Simulation summary

Crystal & Symmetry & Theory & Result \\
\hline
Zr2Ga & I4/mcm & r²SCAN & ρλ product along the least favorable axis 15.0 ×10⁻¹⁶ Ω m² \\
ScFe4Si2 & Pnnm, no. 58 & r²SCAN & ρλ product along the least favorable axis 42.3 ×10⁻¹⁶ Ω m² \\
ordered YNi2Sn0.5Ge1.5 & P-4m2, no. 115 & r²SCAN & ρλ product along the least favorable axis 14.6 ×10⁻¹⁶ Ω m² \\
Zr6Zn5Sn & Immm, no. 71 & r²SCAN & ρλ product along the least favorable axis 23.1 ×10⁻¹⁶ Ω m² \\
Ni4PdPt3 & P4/mmm, no. 123 & r²SCAN & ρλ product along the least favorable axis 7.85 ×10⁻¹⁶ Ω m²; current spin polarisation P 10 % \\
Lu2Pd2In & P4/mbm, no. 127 & r²SCAN & ρλ product along the least favorable axis 23.2 ×10⁻¹⁶ Ω m² \\
Ti2VTe6 & C2/m, no. 12 & r2SCAN+rVV10 & ρλ product along the least favorable axis 94.1 ×10⁻¹⁶ Ω m² \\
La2PdSi3 & Imm2 & r²SCAN & ρλ product along the least favorable axis 30.2 ×10⁻¹⁶ Ω m² \\
Sc2Pt2In & Immm & r²SCAN & ρλ product along the least favorable axis 44.5 ×10⁻¹⁶ Ω m² \\
La3YIr8 & R3m, no. 160 & r²SCAN & ρλ product along the least favorable axis 32.5 ×10⁻¹⁶ Ω m² \\
Mg4TaPt5 & P4/mmm, no. 123 & r²SCAN & ρλ product along the least favorable axis 14.6 ×10⁻¹⁶ Ω m² \\
Y3Ni4Ge2Si2 & Immm, no. 71 & r²SCAN & ρλ product along the least favorable axis 35.8 ×10⁻¹⁶ Ω m² \\